Simulation summary

Q: What does r²SCAN+rVV10 give for the etch step (*Ge)2(*GeH)Ge• + NF3(g) → (*Ge)2(*GeH)GeF + NF2(g) (the dangling bond taking F from NF3) on Ge(100)-(2×1):H with one H per dimer atom (1.28 nm² surface cell)?
A: The Ge-F distance at the transition state (a bond that the reaction forms) is 2.57 Å, the fluorine–nitrogen separation in the transition state for the bond that breaks is 1.56 Å and the TS imaginary frequency (lower bound) is 447 cm-1.